First-principles data

Formula & System & Theory & Remark & Result \\
\hline
Al + Ar system (two neutral atoms in free space) & lowest-energy state found, with respect to the isolated atoms & scalar-relativistic CCSD(T) & not checked against measurements & pair potential V(r) at r = 0.45 Å 827.4 eV; pair potential V(r) at r = 0.5 Å 611.7 eV; pair potential V(r) at r = 0.6 Å 356.2 eV; pair potential V(r) at r = 0.7 Å 224.8 eV; pair potential V(r) at r = 0.8 Å 151.7 eV; pair potential V(r) at r = 0.9 Å 106.8 eV \\
an isolated pair of neutral Re and Pb atoms & lowest electronic state found, relative to the separate atoms & scalar-relativistic CCSD(T) & not checked against measurements; lacks spin-orbit coupling, which matters here; less sure, as one determinant describes the pair poorly & pair potential V(r) at r = 1.5 Å 44.51 eV \\